First-principles data

Crystal; Space group; Case; Theory; ⁶⁹Ga quadrupolar coupling constant CQ [MHz]; ∫(ρ↑ − ρ↓) dV over the atom's Voronoi cell [electrons]
wurtzite GaN; P63mc; Mn on Ga's site next to interstitial N, charge -1, spin 2, about Cs symmetry, nucleus: Ga with 4 N at 1.92 to 1.96 Å, 3.07 Å from the atom with the most spin, mean of 2 alike; PBEsol on HSE06 geometries; -10.0; 0.009